Calculated properties

According to r²SCAN, orthorhombic NbMnB4 in Immm has a bulk modulus of 228 GPa.